Relaxed structures from a DFT study of C on Si's site near the interface of SiO2 on 4H-SiC(1-100)

They can include metastable forms and reference structures, such as a clean host or a free molecule. Learned potentials proposed many of the starting structures, and made any amorphous part.

A periodic cell (C81H4O69Si111, charge +2), relaxed in r2SCAN:
265
Lattice="12.3112 0 0 0 10.0772 0 -0.1149 0.7693 25.09" pbc="T T T"
C 4.633 7.179 0.134
Si 7.615 5.134 0.151
Si 4.53 5.262 0.156
C 7.796 7.044 0.166
C 1.495 7.174 0.234
H 3.049 10.026 0.176
Si 10.742 5.107 0.329
Si 1.484 5.282 0.304
C 10.739 7.005 0.334
C 6.08 4.566 1.049
Si 6.101 2.68 1.141
Si 3.032 2.775 1.112
C 9.151 4.529 1.124
Si 3.067 7.758 1.129
Si 6.16 7.774 1.077
Si 12.299 2.642 1.16
Si 9.186 2.682 1.232
C 12.302 4.532 1.172
C 3.041 4.67 1.183
Si 9.216 7.777 1.225
Si 12.293 7.767 1.188
C 3.055 9.624 1.199
C 6.182 9.647 1.164
C 9.203 9.649 1.184
C 12.24 9.636 1.196
Si 1.508 0.19 2.048
Si 4.598 0.199 2.031
C 1.536 2.083 2.035
C 4.556 2.095 2.009
Si 7.669 0.186 2.104
Si 10.734 0.185 2.109
C 7.638 2.078 2.08
C 10.749 2.077 2.081
Si 3.051 5.243 2.946
Si 6.115 5.207 2.875
Si 9.182 5.201 2.914
Si 12.284 5.194 2.947
C 3.064 7.132 2.918
C 6.159 7.108 2.86
C 9.214 7.1 2.946
C 12.286 7.095 2.94
Si 1.519 2.7 3.822
Si 4.576 2.702 3.805
Si 7.657 2.698 3.841
Si 10.747 2.697 3.845
C 1.516 4.591 3.845
C 4.592 4.594 3.812
C 7.65 4.588 3.809
C 10.731 4.586 3.822
Si 1.521 7.742 3.832
Si 4.605 7.748 3.798
Si 7.665 7.734 3.832
C 1.509 9.629 3.829
C 4.605 9.635 3.814
Si 10.757 7.731 3.854
C 7.678 9.617 3.86
C 10.744 9.616 3.865
Si -0.022 0.179 4.74
Si 3.054 0.178 4.716
Si 6.128 0.182 4.728
C -0.022 2.075 4.722
C 3.051 2.074 4.712
C 6.117 2.075 4.706
C 9.207 2.074 4.732
Si 9.211 0.178 4.755
Si 1.51 5.218 5.623
Si 4.595 5.22 5.593
Si 7.664 5.218 5.598
Si 10.74 5.218 5.607
C 1.518 7.113 5.614
C 4.606 7.116 5.583
C 7.676 7.111 5.602
C 10.753 7.108 5.62
Si -0.029 2.699 6.499
Si 3.047 2.697 6.487
Si 6.129 2.697 6.478
Si 9.214 2.698 6.509
C 3.058 4.588 6.506
C 6.126 4.585 6.483
C 9.209 4.587 6.499
C 12.273 4.588 6.511
Si -0.022 7.734 6.519
Si 3.064 7.734 6.501
Si 6.137 7.739 6.493
Si 9.214 7.738 6.51
C -0.021 9.622 6.515
C 3.055 9.622 6.497
C 6.138 9.626 6.501
C 9.221 9.625 6.524
C 1.503 2.069 7.378
C 4.593 2.07 7.352
C 7.67 2.074 7.375
C 10.757 2.079 7.417
Si 1.514 10.252 7.403
Si 4.592 10.252 7.386
Si 7.678 10.258 7.397
Si 10.76 10.257 7.423
Si 3.059 5.214 8.297
Si 6.128 5.218 8.255
Si 9.213 5.222 8.282
Si 12.268 5.217 8.297
C -0.027 7.108 8.303
C 3.07 7.108 8.288
C 6.152 7.11 8.263
C 9.22 7.113 8.284
Si 1.493 2.686 9.149
Si 4.596 2.696 9.107
Si 7.67 2.702 9.144
C 7.662 4.588 9.129
Si 10.762 2.703 9.206
C 1.495 4.575 9.168
C 4.614 4.584 9.191
C 10.732 4.592 9.235
Si 1.522 7.73 9.183
Si 4.628 7.723 9.172
Si 7.684 7.742 9.173
Si 10.742 7.738 9.204
C 1.513 9.616 9.185
C 4.602 9.607 9.158
C 7.691 9.628 9.17
C 10.772 9.627 9.205
C 3.056 2.031 9.946
C 6.12 2.063 9.989
Si 6.138 10.254 10.031
C -0.006 2.081 10.138
C 9.204 2.072 10.05
Si 3.061 10.213 10.061
Si -0.005 10.253 10.13
Si 9.23 10.264 10.077
Si 1.488 5.222 10.938
Si 7.651 5.235 10.877
Si 4.646 5.212 11.011
Si 10.73 5.245 11.043
C 1.529 7.111 10.961
C 4.675 7.106 10.961
C 7.693 7.128 10.954
C 10.727 7.134 11.005
Si 3.036 2.682 11.643
Si 6.068 2.677 11.735
Si 9.228 2.677 11.817
C 3.032 4.57 11.771
C 9.114 4.553 11.829
Si -0.022 7.741 11.848
Si 3.117 7.684 11.819
C 6.152 9.667 11.8
C 6.212 4.544 11.898
C -0.035 4.625 11.949
Si 6.193 7.789 11.867
Si 9.197 7.805 11.887
C 0.004 9.603 11.933
C 3.079 9.555 11.858
C 9.24 9.684 11.864
Si -0.006 2.736 11.951
C 4.526 2.077 12.614
C 1.626 2.012 12.717
C 7.606 2.106 12.686
C 10.74 2.066 12.749
Si 4.607 10.263 12.705
Si 7.67 10.308 12.717
Si 1.575 10.17 12.821
Si 10.784 10.271 12.835
O 8.699 4.924 13.194
O 3.298 6.908 13.265
O 12.225 7.074 13.34
Si 2.984 5.325 13.481
O 6.433 7.46 13.486
O 9.024 7.534 13.509
Si 7.143 4.46 13.584
Si 0.077 5.479 13.646
H 10.68 2.46 13.774
O 7.336 2.825 13.906
O 2.137 2.529 13.978
Si 3.787 2.78 14.145
H 4.659 9.823 14.113
O 1.56 5.23 14.227
O 7.649 9.686 14.22
O 4.027 4.405 14.327
Si 7.715 8.055 14.358
O 1.763 9.698 14.365
O 10.89 9.829 14.402
O 11.343 5.014 14.773
O 6.651 5.086 14.954
O 4.228 2.113 15.514
O 2.618 7.994 15.64
C 1.752 9.082 15.641
O 7.769 7.762 15.936
O 0.471 8.599 15.893
Si 11.334 9.386 15.907
Si 11.182 4.599 16.332
O 4.899 6.519 16.256
O 10.968 2.994 16.403
Si 5.948 5.267 16.412
O 10.141 8.531 16.575
O 2.106 10.068 16.566
Si 3.84 7.655 16.709
O 11.53 0.546 16.895
Si 4.047 2.921 16.916
O 9.849 5.29 16.901
O 2.781 3.933 16.971
O 5.305 3.909 17.025
O 4.494 9.137 17.002
O 0.237 4.917 17.186
Si 8.661 8.304 17.222
O 7.158 5.48 17.43
Si 11.66 2.003 17.483
Si 3.388 10.197 17.612
O 0.887 2.429 17.731
Si 1.409 3.963 17.817
O 3.886 1.64 17.903
O 7.896 9.607 17.884
Si 8.661 5.515 17.985
O 3.171 7.157 18.105
O 8.796 7.115 18.348
O 10.975 2.163 18.93
O 8.789 4.325 19.095
O 2.996 9.608 19.074
O 1.76 4.372 19.342
Si 8.035 10.181 19.432
Si 3.253 8.048 19.465
O 9.606 9.791 19.612
O 7.867 1.754 19.736
O 4.75 7.857 20.056
Si 8.505 3.223 20.278
O 2.07 7.593 20.447
O 11.69 8.177 20.354
O 7.01 9.281 20.377
Si 11.239 2.184 20.529
Si 10.677 9.396 20.739
Si 1.177 4.351 20.851
O 0.161 3.105 21.005
Si 6.062 8.071 20.973
O 11.516 0.671 21.06
O 9.851 2.803 21.089
O 0.365 5.746 21.076
Si 0.601 7.348 21.061
O 6.86 6.659 21.18
O 7.721 4.16 21.4
O 2.416 4.143 21.92
O 9.672 8.992 21.945
Si 7.73 5.632 22.101
O 9.175 6.423 22.303
O 5.487 8.357 22.462
O 0.604 7.899 22.579
Si 9.342 7.874 23.011
O 2.943 8.951 23.112
Si 2.733 4.494 23.464
Si 1.413 8.789 23.631
Si 4.49 8.921 23.575
O 4.086 5.406 23.742
O 7.276 5.47 23.676
O 0.781 10.303 23.693
O 4.973 10.483 23.74
O 7.653 0.883 23.863
O 10.501 0.855 23.897
O 1.453 5.411 23.9
O 7.999 8.25 23.92
H 10.682 5.471 24.005
O 10.587 8.117 24.056
Si 6.177 1.11 24.55
Si 11.992 1.038 24.559
Si 9.077 1.2 24.594
O 2.855 3.255 24.558
O -0.093 2.655 24.77
O 5.968 2.717 24.753
O 9.083 2.819 24.82

A periodic cell (C81H4O69Si111, charge -2), relaxed in r2SCAN:
265
Lattice="12.3112 0 0 0 10.0772 0 -0.1149 0.7693 25.09" pbc="T T T"
C 4.615 7.206 0.142
Si 7.624 5.18 0.163
Si 4.537 5.293 0.176
C 7.767 7.086 0.191
C 1.497 7.191 0.235
H 3.039 10.041 0.171
Si 10.751 5.152 0.341
Si 1.485 5.301 0.31
C 10.747 7.043 0.365
C 6.082 4.59 1.045
Si 6.168 7.785 1.049
Si 6.099 2.705 1.135
Si 3.033 2.794 1.125
C 9.152 4.552 1.112
Si 3.062 7.774 1.126
Si 9.186 2.708 1.218
Si 12.298 2.66 1.154
C 12.303 4.546 1.165
C 3.04 4.689 1.182
Si 9.217 7.769 1.192
Si 12.285 7.769 1.18
C 3.046 9.642 1.194
C 12.237 9.648 1.19
C 6.169 9.669 1.156
C 9.194 9.665 1.174
Si 1.501 0.204 2.043
Si 4.594 0.215 2.024
C 1.53 2.098 2.025
C 4.555 2.114 2.001
Si 7.666 0.201 2.089
Si 10.724 0.197 2.094
C 7.636 2.098 2.06
C 10.744 2.092 2.063
C 6.147 7.129 2.846
Si 6.111 5.229 2.873
Si 9.178 5.223 2.907
Si 12.281 5.211 2.945
Si 3.044 5.262 2.948
C 9.205 7.12 2.939
C 12.284 7.112 2.937
C 3.054 7.15 2.912
Si 1.511 2.717 3.816
Si 4.569 2.721 3.8
Si 7.649 2.718 3.826
Si 10.738 2.715 3.83
C 1.508 4.607 3.834
C 4.584 4.612 3.799
C 7.644 4.606 3.791
C 10.722 4.602 3.804
Si 7.66 7.747 3.811
Si 10.744 7.743 3.836
Si 1.511 7.757 3.827
Si 4.599 7.763 3.787
C 1.497 9.646 3.817
C 7.664 9.636 3.841
C 10.732 9.632 3.846
C 4.592 9.652 3.801
Si 3.043 0.194 4.706
Si 6.119 0.198 4.712
Si 9.198 0.193 4.735
Si 12.276 0.195 4.724
C 3.04 2.091 4.693
C 6.11 2.091 4.683
C 9.196 2.091 4.708
C 12.276 2.093 4.7
Si 1.498 5.235 5.62
Si 4.58 5.236 5.588
Si 7.652 5.237 5.584
Si 10.728 5.236 5.594
C 1.504 7.13 5.603
C 4.588 7.134 5.569
C 7.657 7.13 5.582
C 10.737 7.127 5.602
Si 3.032 2.715 6.476
Si 6.114 2.716 6.461
Si 9.199 2.718 6.492
Si 12.266 2.719 6.483
C 3.042 4.605 6.489
C 6.117 4.603 6.451
C 9.195 4.607 6.475
C 12.254 4.608 6.485
Si 3.048 7.749 6.497
Si 6.12 7.755 6.481
Si 9.196 7.755 6.491
Si 12.272 7.752 6.508
C 3.035 9.639 6.478
C 6.119 9.643 6.477
C 9.201 9.644 6.497
C 12.27 9.64 6.491
C 1.481 2.089 7.346
C 4.579 2.086 7.318
C 7.654 2.092 7.345
C 10.738 2.1 7.386
Si 1.494 10.271 7.387
Si 4.575 10.268 7.368
Si 7.658 10.276 7.377
Si 10.74 10.279 7.399
Si 6.106 5.232 8.236
C 6.126 7.126 8.242
Si 3.04 5.224 8.301
Si 9.196 5.24 8.27
Si 12.252 5.234 8.288
C 3.046 7.123 8.274
C 9.195 7.134 8.258
C 12.261 7.128 8.281
Si 1.473 2.715 9.128
Si 4.571 2.72 9.083
Si 7.647 2.721 9.124
C 1.462 4.603 9.143
C 4.61 4.607 9.15
C 7.644 4.608 9.093
C 4.577 9.617 9.127
C 7.662 9.647 9.14
Si 10.74 2.727 9.189
C 10.713 4.617 9.209
Si 1.498 7.743 9.179
Si 4.602 7.731 9.17
Si 7.656 7.761 9.151
Si 10.719 7.761 9.179
C 1.479 9.629 9.156
C 10.74 9.651 9.167
C 3.029 2.029 9.878
C 6.096 2.08 9.946
C 9.18 2.095 10.012
Si 3.034 10.236 10.024
Si 6.106 10.274 10.005
Si 9.201 10.289 10.049
C -0.034 2.109 10.098
Si -0.041 10.282 10.098
Si 7.623 5.251 10.851
C 7.66 7.151 10.925
Si 1.526 5.224 10.974
Si 4.579 5.208 11.028
Si 10.716 5.272 11.032
C 1.503 7.133 10.953
C 4.634 7.118 10.955
C 10.699 7.165 10.97
Si 3.007 2.741 11.568
Si 6.037 2.696 11.705
C 3.033 4.54 11.654
Si 9.19 2.702 11.792
C 9.103 4.582 11.775
Si 3.081 7.719 11.814
Si -0.051 7.779 11.82
Si 6.148 7.81 11.841
Si 9.169 7.837 11.846
C 3.04 9.597 11.809
C 6.108 9.688 11.768
C 9.203 9.712 11.828
Si -0.028 2.771 11.929
C 6.195 4.564 11.856
C -0.053 4.661 11.94
C -0.048 9.644 11.884
C 4.484 2.134 12.55
C 1.585 2.07 12.645
C 7.581 2.122 12.616
C 10.711 2.109 12.702
Si 1.531 10.239 12.742
Si 4.555 10.324 12.669
Si 7.627 10.336 12.665
Si 10.744 10.313 12.822
O 8.673 4.946 13.156
O 3.268 7.087 13.302
O 12.146 7.101 13.304
Si 7.124 4.447 13.524
O 6.403 7.484 13.462
O 8.993 7.561 13.466
Si 0.071 5.521 13.625
H 10.649 2.505 13.725
O 2.079 2.603 13.927
O 7.294 2.832 13.875
Si 3.706 2.956 14.025
H 4.613 9.861 14.067
O 1.688 9.595 14.227
O 7.606 9.717 14.174
O 3.979 4.535 14.347
O 1.524 5.348 14.262
Si 3.03 5.864 14.333
Si 7.693 8.089 14.315
O 10.781 9.892 14.39
O 11.4 5.028 14.823
O 6.584 5.078 14.885
O 4.257 2.171 15.309
C 1.058 9.777 15.494
O 3.266 6.54 15.765
O 7.759 7.785 15.892
O 0.47 8.51 15.913
Si 11.46 9.524 15.883
Si 11.538 4.59 16.374
O 2.127 10.141 16.371
O 11.17 3.012 16.463
Si 6.38 4.909 16.484
O 10.155 8.59 16.497
Si 4.353 2.63 16.838
O 4.413 8.687 16.806
Si 4.19 7.068 16.937
O 5.705 3.516 16.999
O 0.713 4.769 17.034
O 7.875 4.873 17.048
O 5.558 6.202 17.009
Si 8.718 8.306 17.14
O 11.332 10.591 17.148
O 3.169 3.662 17.252
O 10.482 5.391 17.285
Si 3.398 9.896 17.307
O 4.24 1.206 17.608
Si 11.759 1.971 17.56
O 1.031 2.275 17.77
Si 1.686 3.755 17.853
O 7.937 9.571 17.915
Si 9.034 5.442 17.987
O 8.756 7.04 18.224
O 3.374 6.837 18.328
O 2.948 9.419 18.811
O 11.131 2.324 19.02
O 9.012 4.394 19.25
O 1.823 4.221 19.401
Si 8.109 10.195 19.429
Si 3.318 7.989 19.457
O 9.681 9.832 19.622
O 7.958 1.788 19.737
O 4.809 8.02 20.097
Si 8.608 3.24 20.335
O 11.749 8.18 20.351
O 7.102 9.327 20.436
O 2.145 7.634 20.499
Si 11.316 2.204 20.613
Si 10.741 9.404 20.744
Si 1.236 4.33 20.888
O 0.449 5.75 21.037
Si 6.123 8.133 21.016
O 11.603 0.668 21.072
Si 0.664 7.356 21.058
O 9.903 2.752 21.194
O 0.207 3.119 21.184
O 6.881 6.69 21.197
O 7.772 4.18 21.428
O 2.49 4.163 21.945
O 9.728 8.997 21.937
Si 7.77 5.668 22.116
O 9.208 6.457 22.308
O 5.518 8.381 22.503
O 0.642 7.889 22.578
Si 9.381 7.911 23.044
O 2.946 8.982 23.115
Si 2.762 4.519 23.491
Si 1.416 8.796 23.642
Si 4.49 8.94 23.594
O 7.296 5.501 23.683
O 0.773 10.308 23.686
O 4.965 10.512 23.735
O 4.109 5.433 23.756
O 7.645 0.913 23.856
O 10.497 0.875 23.891
O 1.469 5.426 23.902
O 8.011 8.271 23.892
H 10.69 5.509 24.019
O 10.656 8.12 24.035
Si 11.987 1.044 24.563
Si 6.171 1.131 24.554
Si 9.071 1.215 24.596
O 2.872 3.271 24.566
O 5.96 2.742 24.742
O -0.089 2.663 24.762
O 9.081 2.838 24.805

A periodic cell (C81H4O69Si111, charge -2), relaxed in r2SCAN:
265
Lattice="12.3112 0 0 0 10.0772 0 -0.1149 0.7693 25.09" pbc="T T T"
Si 7.617 5.171 0.177
Si 4.52 5.284 0.184
C 7.753 7.078 0.2
C 1.481 7.184 0.232
C 4.59 7.196 0.175
H 3.025 10.035 0.175
Si 10.742 5.149 0.349
Si 1.473 5.294 0.316
C 10.735 7.04 0.368
Si 6.088 2.699 1.138
Si 3.021 2.789 1.135
C 9.145 4.549 1.123
C 6.07 4.584 1.05
Si 3.042 7.77 1.138
Si 6.155 7.779 1.061
Si 9.178 2.705 1.223
Si 12.29 2.655 1.157
C 12.293 4.542 1.172
C 3.027 4.683 1.19
Si 9.206 7.766 1.196
Si 12.274 7.766 1.183
C 3.034 9.639 1.2
C 12.229 9.645 1.191
C 6.159 9.663 1.161
C 9.185 9.662 1.178
Si 1.491 0.203 2.048
Si 4.584 0.212 2.029
C 1.52 2.096 2.033
C 4.546 2.111 2.008
Si 7.657 0.199 2.093
Si 10.717 0.195 2.097
C 7.627 2.096 2.063
C 10.736 2.09 2.067
Si 6.105 5.228 2.879
Si 9.174 5.224 2.914
C 3.042 7.15 2.923
C 6.142 7.128 2.856
C 9.201 7.121 2.945
C 12.279 7.113 2.941
Si 12.275 5.211 2.951
Si 3.036 5.262 2.955
Si 1.504 2.72 3.823
Si 4.564 2.723 3.805
Si 7.645 2.719 3.829
Si 10.734 2.717 3.835
C 1.502 4.609 3.842
C 4.578 4.614 3.805
C 7.64 4.607 3.796
C 10.719 4.605 3.811
Si 7.657 7.749 3.818
Si 10.741 7.745 3.841
Si 1.504 7.759 3.835
Si 4.593 7.765 3.792
C 1.491 9.648 3.824
C 7.66 9.638 3.846
C 4.586 9.654 3.806
C 10.729 9.635 3.852
Si 3.038 0.199 4.71
Si 6.115 0.202 4.716
Si 9.196 0.198 4.74
Si 12.271 0.2 4.732
C 3.035 2.095 4.698
C 6.107 2.095 4.687
C 9.193 2.095 4.712
C 12.271 2.097 4.708
Si 1.495 5.241 5.626
Si 4.579 5.242 5.592
Si 7.653 5.243 5.589
Si 10.728 5.242 5.6
C 1.501 7.137 5.61
C 4.587 7.14 5.574
C 7.658 7.136 5.588
C 10.738 7.134 5.608
Si 3.031 2.724 6.48
Si 6.115 2.724 6.463
Si 9.2 2.726 6.496
Si 12.264 2.728 6.49
C 3.041 4.614 6.494
C 6.118 4.611 6.453
C 9.197 4.615 6.481
C 12.254 4.617 6.493
Si 3.047 7.758 6.499
Si 6.122 7.763 6.484
Si 9.199 7.763 6.497
Si 12.271 7.76 6.517
C 3.034 9.648 6.483
C 12.27 9.649 6.501
C 6.119 9.651 6.483
C 9.204 9.652 6.503
C 4.58 2.096 7.318
C 7.656 2.102 7.349
C 1.481 2.1 7.352
C 10.737 2.111 7.395
Si 1.495 10.283 7.395
Si 4.574 10.279 7.371
Si 7.662 10.286 7.38
Si 10.741 10.289 7.41
Si 6.113 5.244 8.236
C 6.132 7.139 8.245
Si 3.042 5.237 8.305
Si 12.255 5.247 8.297
Si 9.204 5.252 8.276
C 3.049 7.136 8.274
C 9.201 7.146 8.265
C 12.262 7.141 8.292
Si 1.476 2.731 9.134
Si 4.577 2.736 9.08
Si 7.654 2.735 9.128
C 4.616 4.623 9.147
C 7.651 4.621 9.093
C 4.581 9.633 9.131
C 7.671 9.66 9.142
Si 10.743 2.742 9.198
C 1.466 4.619 9.151
C 10.72 4.633 9.222
Si 4.605 7.747 9.165
Si 1.504 7.758 9.181
Si 7.663 7.775 9.156
Si 10.721 7.774 9.194
C 1.485 9.646 9.167
C 10.746 9.664 9.182
C 3.037 2.047 9.878
C 6.102 2.098 9.944
C 9.185 2.108 10.024
Si 3.042 10.255 10.033
Si 6.116 10.293 9.998
C -0.031 2.129 10.106
Si -0.034 10.302 10.11
Si 9.207 10.302 10.063
Si 7.637 5.267 10.848
C 4.638 7.143 10.944
C 7.667 7.167 10.931
Si 1.532 5.248 10.985
Si 4.591 5.234 11.019
C 1.514 7.156 10.951
C 10.701 7.188 10.99
Si 10.732 5.293 11.053
Si 3.026 2.783 11.557
C 3.05 4.573 11.648
Si 6.048 2.718 11.701
Si 9.203 2.715 11.807
C 6.205 4.585 11.842
C 9.116 4.596 11.777
Si 3.091 7.732 11.817
Si -0.035 7.798 11.821
Si 6.146 7.834 11.825
C 3.054 9.617 11.841
C 6.125 9.711 11.753
C 9.21 9.726 11.846
Si -0.027 2.806 11.936
Si 9.164 7.853 11.877
C -0.028 9.665 11.905
C -0.038 4.692 11.971
C 4.495 2.161 12.546
C 1.601 2.129 12.612
C 7.587 2.145 12.624
C 10.725 2.118 12.724
Si 1.541 10.315 12.708
Si 4.59 10.355 12.663
Si 7.633 10.356 12.674
Si 10.752 10.313 12.857
O 8.678 4.971 13.151
O 3.288 7.088 13.292
O 12.189 7.132 13.297
O 6.357 7.511 13.446
Si 7.126 4.478 13.503
O 8.945 7.581 13.499
H 10.664 2.525 13.745
Si 0.105 5.571 13.68
O 2.085 2.656 13.897
O 7.288 2.866 13.876
Si 3.715 2.975 14.024
H 4.7 9.918 14.061
O 7.575 9.737 14.185
O 3.998 4.543 14.347
O 1.563 5.404 14.314
Si 7.627 8.108 14.325
Si 3.079 5.895 14.356
O 10.791 9.841 14.395
O 1.549 10.091 14.365
O 6.557 5.138 14.84
O 11.435 5.048 14.86
C 2.517 9.518 15.079
O 4.234 2.173 15.319
O 3.441 6.557 15.769
O 7.584 7.779 15.903
Si 11.215 9.198 15.909
O 12.148 7.979 15.95
O 2.513 10.103 16.282
O 11.302 3.008 16.427
Si 11.627 4.606 16.408
Si 6.485 4.889 16.436
O 9.739 8.979 16.635
Si 4.474 2.635 16.831
O 11.75 10.517 16.775
O 5.851 3.474 16.923
O 8.027 4.845 16.854
O 4.693 8.627 16.914
O 0.821 4.758 17.04
Si 4.334 7.022 16.984
O 5.665 6.109 17.116
Si 8.433 8.315 17.219
O 3.311 3.65 17.324
Si 11.921 1.866 17.402
O 10.572 5.336 17.396
Si 3.741 9.872 17.372
O 4.503 1.21 17.626
O 1.166 2.251 17.73
Si 1.791 3.742 17.853
Si 9.061 5.404 17.94
O 7.603 9.47 18.089
O 8.679 6.985 18.187
O 3.434 6.834 18.328
O 3.097 9.436 18.798
O 11.201 2.07 18.86
O 8.886 4.343 19.183
O 1.907 4.218 19.4
Si 3.328 7.974 19.463
Si 7.978 10.151 19.535
O 9.564 9.772 19.612
O 7.863 1.748 19.8
O 4.77 7.963 20.2
Si 8.575 3.204 20.307
O 11.657 8.103 20.346
O 2.064 7.674 20.403
Si 11.34 2.111 20.46
O 7.04 9.312 20.62
Si 10.668 9.353 20.71
Si 1.245 4.29 20.855
O 9.945 2.718 21.023
O 0.218 3.052 21.03
O 0.46 5.712 21.018
Si 0.619 7.329 21.025
O 11.569 10.672 21.011
Si 6.088 8.067 21.114
O 6.868 6.632 21.228
O 7.82 4.139 21.46
O 9.689 8.991 21.945
O 2.453 4.113 21.965
Si 7.785 5.629 22.14
O 9.21 6.443 22.322
O 0.64 7.872 22.545
O 5.495 8.265 22.606
Si 9.37 7.901 23.053
O 2.931 8.967 23.121
Si 2.74 4.502 23.5
Si 1.393 8.777 23.629
Si 4.463 8.915 23.634
O 7.309 5.469 23.703
O 0.75 10.291 23.676
O 4.965 10.482 23.73
O 4.086 5.422 23.764
O 7.636 0.908 23.861
O 10.485 0.872 23.891
O 1.452 5.415 23.909
O 8.003 8.258 23.904
H 10.681 5.501 24.028
O 10.652 8.115 24.036
Si 11.976 1.036 24.561
Si 6.16 1.118 24.556
Si 9.061 1.211 24.601
O 2.857 3.259 24.58
O 5.943 2.728 24.746
O -0.096 2.656 24.765
O 9.073 2.835 24.81
